Computed values

Compound  Symmetry  Case  Functional  Result
AsCdRb  P4/nmm, tetragonal  -  r2SCAN+rVV10  V/N 28.8 Å^3/atom
columbite-type O$_{6}$V$_{2}$Zn  -  -  a learned potential, quasi-harmonic to first order, on a structure that the potential relaxed and DFT didn't  direction-averaged linear CTE at 300 K (MLIP) 9.0 ×10⁻⁶ K⁻¹; average linear CTE (300–1000 K, MLIP) 10.3 ×10⁻⁶ K⁻¹; average Grüneisen parameter at 300 K from a machine-learning potential 1.38; (∂P/∂T)_V at 300 K from a machine-learned interatomic potential 4.14 MPa/K; linear thermal expansion coefficient along the a axis at 300 K from a machine-learning potential 8.9 ×10⁻⁶ K⁻¹; linear thermal expansivity parallel to b at T = 300 K (machine-learned force field) 12.9 ×10⁻⁶ K⁻¹
CuNaS$_{4}$Sb$_{2}$  R3m, rhombohedral  -  a learned potential, harmonic, on a structure that the potential relaxed and DFT didn't  MLIP-predicted lowest ω$_{opt}$(Γ) (< 0 if imaginary) -64 cm⁻¹; highest zone-centre mode wavenumber from an ML force field neglecting LO/TO splitting 349 cm⁻¹; lowest vibrational wavenumber among modes that double the unit cell (machine-learned force field, negative when imaginary) -64 cm⁻¹; most negative phonon frequency (MLIP, 0 if no imaginary modes) -64 cm⁻¹; maximum phonon frequency (machine-learning potential) 352 cm⁻¹
CaTl$_{2}$  P6$_{3}$/mmc, hexagonal  wavelength: 633, thickness: 10  r2SCAN, for the best-conducting or the mean polarisation  ħω_p of the lowest plasmon (most conductive polarisation or polarisation average) 10.23 eV
AgNO$_{3}$  R3m, rhombohedral  -  HSE06 hybrid DFT  theoretical E$_{g}$ (direct) 4.09 eV
Cu$_{2}$Sc  I4/mmm, tetragonal  -  r2SCAN+rVV10  width of the spectral range with hyperbolic behavior 0.00 eV; chroma in the L*a*b* color space 8; CIELAB lightness 72; a* 3; b* -7; minimum plasma energy over polarizations 4.09 eV
CrN$_{3}$Sr$_{3}$  P6$_{3}$/m, hexagonal  -  r2SCAN meta-GGA  magnetic moment per atom 0.00 μB/atom
ordered Hg$_{0.75}$Cd$_{0.25}$  P6$_{3}$/mmc, hexagonal  -  r2SCAN+rVV10  V/N 23.1 Å^3/atom